compound & symmetry & case & functional & result \\
\hline
Sn2LaKO6 & No. 123 & +1% uniaxial strain parallel to [001] & DFT-PBEsol & ΔE vs. the undeformed cell 1.023 meV per atom; uniaxial stress (tension positive) 2.438 GPa \\
PbCsCl2Br & No. 123 & (100)-plane biaxial strain: +1.2% & PBEsol+D3(BJ) & ΔE vs. the undeformed cell 1.957 meV per atom; average in-plane stress (tensile positive) 0.764 GPa \\
Pd5PtFe6 & No. 123 & -1.6% uniaxial strain parallel to [100] & MACE-MPA-0 (machine-learned potential) & ΔE vs. the undeformed cell 2.758 meV per atom; uniaxial stress (tension positive) -4.031 GPa \\
ordered In0.5Ga0.5N & No. 156 & -0.5% uniaxial strain parallel to [0001] & PET-OMAD-S (machine-learned potential) & ΔE vs. the undeformed cell 0.270 meV per atom; uniaxial stress (tension positive) -1.266 GPa \\